First-principles data

We ran r²SCAN on the (0001) surface of Nb3VSe6 (P6322) (ending in V over 3 Se) and found that its work function φ is 2.8 eV.
When the (10-11) face of Ho2Zn17 intermetallic (#166) (Zn termination above 4 Zn) is calculated with r²SCAN, the work function φ is 4.4 eV.
We ran r²SCAN on the (100) surface of HoCu4Ag (F-43m) (ending in half a plane of Cu over Ag) and found that its work function φ is 4.2 eV.
When the (100) face of NbPd3Zn2 intermetallic (#123) (3 Pd termination above NbZn2) is calculated with r²SCAN, the work function φ is 4.4 eV.
When the (10-10) face of iridium germanide IrGe4 (#152) (Ge termination above Ir) is calculated with r²SCAN, the work function φ is 4.6 eV.
When the (110) face of LaTi2Al20 intermetallic (#227) (1.5 Al (out of 5 Al) termination above half a plane of TiAl, 2 Al, 3.5 Al (out of 5 Al) and LaTiAl5) is calculated with r²SCAN, the work function φ is 4.3 eV.
We ran r²SCAN on the (10-1) face of Fe7Sn8 intermetallic (#10) (half a plane of Fe termination above Sn) and found that its work function φ is 4.4 eV.
We ran r2SCAN+rVV10 on the (100) surface of Yb4As3 (I-43d) (ending in half a plane of As over 2 Yb) and found that its work function φ is 3.6 eV.
When the (111) surface of Mg3Ti2Al18 (Fd-3m) (ending in 3 Al over Mg3Ti) is calculated with r²SCAN, the work function φ is 4.1 eV.
When the (101) surface of Y3Ge5 (Fdd2) (ending in 2 Ge over Y) is calculated with r²SCAN, the work function φ is 3.8 eV.
When the (100) face of Sc5ZrNi4 intermetallic (#123) (ZrNi3 (out of ZrNi4) termination above 5 Sc) is calculated with r²SCAN, the work function φ is 4.0 eV.
We ran r²SCAN on the (101) surface of Rb2In3 (I4/mmm) (ending in Rb over In) and found that its work function φ is 2.2 eV.
We ran r²SCAN on the (010) face of calcium gold silicide CaAu4Si2 (#65) (2 Au termination above Si) and found that its work function φ is 4.2 eV.
When the (101) face of Mn3Pt intermetallic (#139) (half a plane of Mn termination above Mn and Pt) is calculated with r²SCAN, the work function φ is 3.6 eV.
When the (100) face of CsCl-type MnRh (Rh termination above Mn) is calculated with r²SCAN, the work function φ is 4.2 eV.
When the (001) face of FeNi2Rh intermetallic (#123) (2 Ni termination above FeRh) is calculated with r²SCAN, the work function φ is 4.5 eV.